Calculated properties

[r2SCAN] Ru-decorated Σ13(431)/[-111] STGB in bcc-Mo, taking the place of molybdenum atoms, 0.99 solute atoms per square nanometre: nearest-neighbour Ru–Mo spacing (minimum) = 2.47 Å, net Bader charge of the Ru solute atom = -1.00 e, additional expansion perpendicular to the boundary plane vs. the clean boundary = -0.02 Å